rutile GeO2 (P42/mnm), interstitial Na by HSE06 + a hydrogenic model with r2SCAN's band mass (remark: a lower state may be missing; the host's gap may be too narrow; this method missed its lab check) => (+/0) thermodynamic transition level above the valence band edge 3.78 eV, (+/0) thermodynamic transition level below the conduction band edge 0.02 eV
WS₂ (tungsten disulfide), S recoil, 2H polytype, bonded to 3 W, 150-atom cell at 0 K, at r2SCAN+rVV10's lattice, kicked about 3° off the line of one of its bonds, away from that neighbour, 98° from pointing at a bonded neighbour, 133° from the c axis, on a line that passes 0.3 Å from the S atom 4.8 Å ahead, one trajectory after a recoil of 9.95 eV by r2SCAN molecular dynamics => residual S vacancy count 1, residual W vacancy count 0.00, total number of atoms left in interstitial, off-lattice or antisite positions 1, N_repl (same-species replacements) 0.00, final PKA displacement 4.2 Å
pristine Ta(110), ordered monolayer of the phosphonic acid C6H7O3P (R-PO(OH)2 → RPO3H* + ½ H2, R = phenyl), 5.21 × 10¹⁴ molecules/cm², 2 per cell by r2SCAN+rVV10 on rev-vdW-DF2 geometries (remark: this kind of calculation missed its lab check; such changes were mostly too negative; a proton has passed between the heads, so the equation gives their average form) => work function shift ΔΦ on coating -3.11 eV
O₂* decomposition into 2 O* over O-covered, Si-terminated tetragonal MoSi₂(112) (12.1 O/nm² before reaction), periodic surface cell of 1.24 square nanometres by harmonic transition-state theory on rev-vdW-DF2 (remark: this method missed its lab check on clean surfaces' barriers; the layer has a lower arrangement that the search missed; the surface itself rearranges; the layer rearranges into a higher form than its reference, and a lower one may exist; may include a further rebuilding of the surface; the path may rise further; any barrier to entering the layer is left out; only an estimate, as no saddle converged) => base-10 logarithm of the reaction probability per incident gas molecule at 300 °C, if not blocked by the layer 0.0
amorphous Si₃N₄, surface groups: 4.3 NH₂/nm² + 4.3 NH/nm², reaction [C3H4F3S]* + MoCl5 → Cl* + [C3H4F3S]MoCl4 at a full inhibitor layer of CF3C2H4SH (bound by CF3C2H4SH + NH2* → C3H4SF3* + NH3; 3.4 per nm²), 1.16 nm² periodic slab model by r2SCAN+rVV10 (remark: not checked against measurements; its edge-sharing tetrahedra may be unusually reactive; one patch of a glass that a learned potential made; the slab has a lower form) => reaction energy with the products still adsorbed, referenced to the separated reactants -1.19 eV
amorphous HfO2 with 6.7 OH per nm², reaction O-H* + O-Hf(NEtMe)3* → (O)2Hf(NEtMe)2* + HNEtMe (later ligand exchange; following O-H* + Hf(NEtMe)4 → O-Hf(NEtMe)3* + HNEtMe; the grafted Hf is bonded to two O and one OH of the surface), 1.19 nm² cell by ωB97M-V//r2SCAN+rVV10 (remark: not checked against measurements; one patch of a glass that a learned potential made; other bonds change too) => energy change of reaction, final state = separated products 1.08 eV, energy of desorption of the gaseous product 1.14 eV
the gas-phase dissociation (SiMe2O)3 → C6H17O3Si3 (SMILES [CH2][Si]1(C)O[Si](C)(C)O[Si](C)(C)O1) + H, parent molecule: hexamethylcyclotrisiloxane by r2SCAN-D4//ωB97X-D3(BJ) (remark: not checked against measurements) => bond dissociation energy at 0 K 4.14 eV
gas-phase reaction BCl2(NH2) → BCl(NH2) + Cl by PBE0-D3(BJ) => B-Cl bond length to the leaving ligand in the reactant 1.761 Å, total bond order to the leaving ligand (Wiberg-Mayer analysis) 1.12, reciprocal of the compliance constant of the bond that breaks 336 N/m, Q_Bader(L), L = leaving ligand, reactant geometry -0.72 e, electronic bond dissociation energy without fragment relaxation 507 kJ mol⁻¹